A Cl substitutional on S in Y6ZnTe3S2 (C2/m, No. 12) (1 out of 6) was studied in PBEsol, where its substitution energy E_sub equals 1.38 eV. A Lu substitutional on Sc in ScZr3Co8 (R3m, No. 160) (1 out of 4) was studied in PET-OMat-S (machine-learned potential), where its substitution energy E_sub equals 0.26 eV. A Ni substitutional on Ir (site 1 of 2) in Y2Ir4RhB4 (Fmmm, No. 69) (1 out of 12) was studied in BEEF-vdW (remark: doubtful: it includes the strain energy of another functional's geometry), where its substitution energy E_sub equals 0.80 eV. Zn substituting for Cu in MgPd2Cu (C2/m) (1 in 8) was studied in r2SCAN, where its substitution energy E_sub equals -0.80 eV.